Computed values

| compound | system | method | remark | result |
|---|---|---|---|---|
| Si30C10O55H30 supercell representing OSG (SiCOH) with 1 terminal methyl per 3 Si | one NH3 molecule, at the bottleneck of one simulation cell, centered 1.25 Å from the nearest atom of the unperturbed glass, shortest guest–host contact H···O 2.10 Å | r2SCAN on r2SCAN+rVV10 geometries | not checked against measurements; the glass is a bond-switching model; a lower path may be missing | permeation barrier (highest point on the lowest-barrier path through the glass, relative to the free gas) 0.52 eV; energy barrier for diffusion along the easiest path through the glass (highest point minus lowest-energy site) 0.77 eV |
| Si27C18O45H54 model of organosilicate glass (SiCOH) with a methyl-to-silicon ratio of 2:3 | one Cl2 molecule, at the bottleneck of one simulation cell, centered 1.84 Å from the nearest atom of the unperturbed glass, shortest guest–host contact Cl···H 2.53 Å | rev-vdW-DF2 on r2SCAN+rVV10 geometries | not checked against measurements; the glass is a bond-switching model; for the intact gas, which may also react with the glass; a lower path may be missing | permeation barrier (highest point on the lowest-barrier path through the glass, relative to the free gas) 0.44 eV; energy barrier for diffusion along the easiest path through the glass (highest point minus lowest-energy site) 0.90 eV |
| hydrogenated amorphous silicon carbonitride (SiCN:H) with 39% H (modelled as Si36N22C28H54) | one Xe atom, at one cell's bottleneck, centred 0.98 Å from the nearest atom of the undisturbed glass, closest contact Xe to H 2.59 Å | r2SCAN on r2SCAN+rVV10 geometries | not checked against measurements; the glass is a bond-switching model | permeation barrier (highest point on the lowest-barrier path through the glass, relative to the free gas) 1.80 eV; energy barrier for diffusion along the easiest path through the glass (highest point minus lowest-energy site) 1.52 eV |
| a-SiO2 | one Xe atom, closest guest–host pair Xe···O at 2.71 Å, in one cell's bottleneck, bounded by a ring of 7 Si plus 7 O and centred 2.19 Å from the nearest atom of the glass without the guest | r2SCAN+rVV10 | not checked against measurements; a learned potential made the glass | permeation barrier (highest point on the lowest-barrier path through the glass, relative to the free gas) 2.65 eV; energy barrier for diffusion along the easiest path through the glass (highest point minus lowest-energy site) 2.69 eV; zero-point energy correction to the permeation barrier 0.02 eV |